First-principles data

Within transition-state theory on optB88-vdW//r2SCAN+rVV10, the reaction [C6H4N3]* + Hf(NMe2)4 → NMe2* + [C6H4N3]Hf(NMe2)3* (Hf(NMe2)4 = tetrakis(dimethylamido)hafnium) at a full inhibitor layer of benzotriazole (bound by benzotriazole + OH* → C6H4N3* + H2O; 4.2 per nm²), less one molecule per cell, on a-HfO<sub>2</sub> (6.7 OH/nm²) (lateral cell area 1.19 nm², under 10 Pa of gas) (remark: not checked against measurements; from a constrained structure, not a true saddle; in the adsorbed product the ligand only bridges to the surface; one patch of a glass that a learned potential made; the product can fall back, so it assumes a further step that takes 1 s; the top is only an upper limit; the top may be a constrained point on the way into the layer; the top of the way in, as none of the reaction's own was located; with estimated vibrations) is found to have a log10 of the net rate per site in s⁻¹ at 150 °C, ignoring competing reactions of -10.0, a log10 of the net rate per site in s⁻¹ at 250 °C, ignoring competing reactions of -10.4 and a log10 of the net rate per site in s⁻¹ at 350 °C, ignoring competing reactions of -12.0.
RuO4 adsorbed on bare CoSi2(111), ending in a Si-Co-Si trilayer (1.10 nm² cell) was studied in optB88-vdW//r2SCAN+rVV10 (remark: not checked against measurements), where its molecular E<sub>ads</sub>, negative for exothermic adsorption equals -5.12 eV.
Within r2SCAN+rVV10, the reaction Ru(CO)3(dmbd·H)* + H2 → RuH(CO)3* + dmbd·H2 on TiN(111), with a full layer of O in the places of the next N, and H on one O in three, carrying the product of O-H* + Ru(dmbd)(CO)3 → O-Ru(CO)3(dmbd·H)* (0.93 nm² cell) (remark: not checked against measurements; the reference surface relaxed to a lower form) is found to have a reaction energy from the separated reactants to the separated products of 0.22 eV.
Within transition-state theory on r2SCAN+rVV10, the reaction C4H7O* → C3H7* + CO* at a full inhibitor layer of butanoic acid (bound by nPrCOOH → C4H7O* + O* + ½ H2; 3.9 per nm²) on clean (110) facet of Mo (1.54 nm² supercell) (remark: this method missed its lab check on layers' densities and losses; the products may lie far above their lowest places; with estimated vibrations) is found to have a log10 of the back-reaction rate constant in s⁻¹ at 250 °C of 12.2.
Within transition-state theory on rev-vdW-DF2//r2SCAN+rVV10, the reaction Ru(EtCp)2 → C14H17Ru* + H* (by C-H scission; Ru(EtCp)2 = bis(ethylcyclopentadienyl)ruthenium) at a full inhibitor layer of butanethiol (bound by BuSH → C4H9S* + ½ H2; 5.9 per nm²) on clean (100) facet of Cu (lateral cell area 1.01 nm², under 10 Pa of gas) (remark: not checked against measurements; a surface atom is drawn up, over an unknown barrier; from a constrained structure, not a true saddle; its electronic state is in doubt; with estimated vibrations) is found to have a log10 γ (γ = reaction probability per collision) at 250 °C of -40.2.
Within transition-state theory on optB88-vdW//r2SCAN+rVV10, the reaction [C4H9S]* + Ta(NMe2)5 → NMe2* + [C4H9S]Ta(NMe2)4 (Ta(NMe2)5 = pentakis(dimethylamido)tantalum) at a full inhibitor layer of butanethiol (bound by BuSH → C4H9S* + ½ H2; 6.1 per nm²), less one molecule per cell, on bare W(110) (1.48 nm² cell, gas at 10 Pa) (remark: not checked against measurements; an inhibitor lifts off the surface, over an unknown barrier; from a constrained structure, not a true saddle; the reference layer relaxed to a lower form; with estimated vibrations) is found to have a common logarithm of the forward reaction rate coefficient (per second, from the adsorbed state) at 250 °C of -69.2.
Within transition-state theory on optB88-vdW//r2SCAN+rVV10, the reaction HfCl4 → HfCl3* + Cl* at a full inhibitor layer of (dimethylamino)trimethylsilane (bound by SiMe3(NMe2) → SiC3H9* + C2H6N*; 1.1 per nm²), less one molecule per cell, on (0001)-oriented Ru with a (2×2) superstructure of hcp-bound O (one O per four surface Ru atoms) (lateral cell area 1.76 nm², under 10 Pa of gas) (remark: not checked against measurements; with estimated vibrations) is found to have an E<sub>a</sub>(from adsorbed state, 250 °C) in the Arrhenius rate law of 0.51 eV, a common logarithm of the forward reaction rate coefficient (per second, from the adsorbed state) at 250 °C of 8.2, a log10 of the back-reaction rate constant in s⁻¹ at 250 °C of 10.8 and a log10 of the forward rate per site in s⁻¹ at 250 °C, ignoring the reverse reaction of 4.1.
Within transition-state theory on HSE06-D3(BJ)//r2SCAN+rVV10, the reaction MoCl5 → MoCl4* + Cl* at a full inhibitor layer of octylphosphonic acid (bound by OctPO3H2 → OctPO3H2*; 4.5 per nm²), less one molecule per cell, on a-Al<sub>2</sub>O<sub>3</sub> (7.2 OH/nm²) (lateral cell area 1.11 nm², under 10 Pa of gas) (remark: not checked against measurements; an unconfirmed saddle; one patch of a glass that a learned potential made; the reference layer relaxed to a lower form; the slab has a lower form; with estimated vibrations) is found to have a common logarithm of the forward reaction rate coefficient (per second, from the adsorbed state) at 400 °C of -3.6.
Within HSE06-D3(BJ)//r2SCAN+rVV10, the reaction O-[C3H9Si]* + MoCl5 → O-MoCl4* + [C3H9Si]Cl at a full inhibitor layer of (dimethylamino)trimethylsilane (bound by SiMe3(NMe2) + H* → SiC3H9* + C2H7N; 3.4 per nm²) on Si(100)-(2×1):OH,H (one pair per dimer, OH confined to one side of the dimer row) (1.18 nm² supercell) (remark: not checked against measurements; an electron may have moved between the precursor and the surface; from a constrained structure, not a true saddle; its electronic state is in doubt) is found to have an E<sub>TS</sub> − E<sub>IS</sub>, with the adsorbed state as initial state (IS) of 4.52 eV.
Within transition-state theory on optB88-vdW//r2SCAN+rVV10, the reaction O-H* + Mn(iPr-amd)2 → O-Mn(iPr-amd)* + HiPr-amd (Mn(iPr-amd)2 = bis(N,N'-diisopropylacetamidinato)manganese) on methylated amorphous SiO2 (a model of SiOCH), with 2.8 Si-CH3 and 1.4 OH per nm² (1.45 nm² cell, gas at 10 Pa) (remark: r2SCAN+rVV10 missed its lab check on sticking probabilities; an upper limit; no saddle was found; one patch of a glass that a learned potential made; the slab may have a lower form) is found to have a log10 of the net rate per site in s⁻¹ at 150 °C, ignoring competing reactions of 4.1, a log10 of the net rate per site in s⁻¹ at 250 °C, ignoring competing reactions of 4.1, a log10 of the net rate per site in s⁻¹ at 350 °C, ignoring competing reactions of 4.1 and a log10 of the net rate per site in s⁻¹ at 450 °C, ignoring competing reactions of 4.0.
The reaction MoO2(acac)2 → MoO2(acac)* + acac* (MoO2(acac)2 = bis(acetylacetonato)dioxomolybdenum) on hydroxylated m-ZrO<sub>2</sub>(-111) with 4.5 bridging OH/nm² (lateral cell area 1.33 nm², under 10 Pa of gas) was studied in transition-state theory on ωB97M-V//r2SCAN+rVV10 (remark: r2SCAN+rVV10 missed its lab check on sticking probabilities; a lower path may exist; includes a rearrangement of the surface; the saddle may be that of another motion; with estimated vibrations), where its common logarithm of the forward reaction rate coefficient (per second, from the adsorbed state) at 250 °C equals 5.3.
Within r2SCAN+rVV10, H2 adsorbed on amorphous TiO<sub>2</sub> with an OH density of 4.1 per nm², holding the product of O-H* + MoO<sub>2</sub>Br<sub>2</sub> → O-MoO<sub>2</sub>Br* + HBr (1.46 nm² supercell) (remark: not checked against measurements; one patch of a glass that a learned potential made; the precursor's own reaction is doubtful) is found to have a molecular E<sub>ads</sub>, negative for exothermic adsorption of -0.09 eV.
Within transition-state theory on rev-vdW-DF2//r2SCAN+rVV10, bis(ethylcyclopentadienyl)ruthenium adsorbed on a full inhibitor layer of phenol (bound by phenol → C6H5O* + H*; 1.7 per nm²), less one molecule per cell, on a-Si<sub>3</sub>N<sub>4</sub> slab terminated by NH<sub>2</sub> (4.3 nm⁻²) and NH (4.3 nm⁻²) (1.16 nm² supercell) (remark: not checked against measurements; one patch of a glass that a learned potential made; the slab has a lower form; with estimated vibrations) is found to have an activation energy of non-dissociative desorption at 250 °C (Arrhenius) of 0.99 eV, a log10 of the rate constant for non-dissociative desorption in s⁻¹ at 150 °C of 6.4, a log10 of the rate constant for non-dissociative desorption in s⁻¹ at 250 °C of 8.7 and a log10 of the rate constant for non-dissociative desorption in s⁻¹ at 350 °C of 10.2.
The reaction MoCp2H2 → MoH(C5H5)2* + H* (MoCp2H2 = bis(cyclopentadienyl)dihydridomolybdenum) on a-Ta<sub>2</sub>O<sub>5</sub> (4.7 OH/nm²) (lateral cell area 1.27 nm², under 10 Pa of gas) was studied in transition-state theory on ωB97M-V//r2SCAN+rVV10 (remark: r2SCAN+rVV10 missed its lab check on sticking probabilities; one patch of a glass that a learned potential made; the slab has a lower form; with estimated vibrations), where its common logarithm of the forward reaction rate coefficient (per second, from the adsorbed state) at 250 °C equals -5.0.
Bis(ethylcyclopentadienyl)ruthenium adsorbed on a full inhibitor layer of aniline (bound by aniline + OH* → C6H6N* + H2O; 4.9 per nm²) on hydroxylated w-ZnO(0001) with 5.6 bridging OH nm⁻² (lateral cell area 1.44 nm², under 10 Pa of gas) was studied in transition-state theory on r2SCAN+rVV10 (remark: not checked against measurements; the polar slab has an unscreened field; with estimated vibrations), where its log10 θ<sub>eq</sub> of the intact molecule at 250 °C, neglecting reactions equals -7.7.
RuO4 adsorbed on 2×1 reconstruction of the Si<sub>0.5</sub>Ge<sub>0.5</sub> (100) surface terminated with one hydrogen per dimerized atom (1.22 nm² supercell) was studied in transition-state theory on r2SCAN+rVV10 (remark: not checked against measurements; a lower, reacted state exists; one random arrangement of the alloy), where its activation energy of non-dissociative desorption at 250 °C (Arrhenius) equals 0.33 eV, its lg(A/s⁻¹) for desorption of the undissociated molecule, T = 250 °C equals 15.1, its log10 of the rate constant for non-dissociative desorption in s⁻¹ at 150 °C equals 11.2, its log10 of the rate constant for non-dissociative desorption in s⁻¹ at 250 °C equals 12.0, its log10 of the rate constant for non-dissociative desorption in s⁻¹ at 350 °C equals 12.4 and its log10 of the rate constant for non-dissociative desorption in s⁻¹ at 450 °C equals 12.8.